Computed values

Within BEEF-vdW on rescaled rev-vdW-DF2 geometries, Ni on one Ti site 0.2 Å below the TiN(100) surface (remark: the same calculation in rev-vdW-DF2 missed its lab check on pure metals; run without spin, though it may be magnetic) is found to have an energy change on replacing one Ti with Ni (solid Ti and ferromagnetic solid Ni reservoirs) of 3.97 eV and an energy change on moving the impurity to this site from an equivalent site 4.2 Å below the surface of -0.32 eV.